Au2 Ca1 Pd3 in P6/mmm, no. 191 | PET-OMat-S (machine-learned potential) | atomic volume 19.4 Å3/atom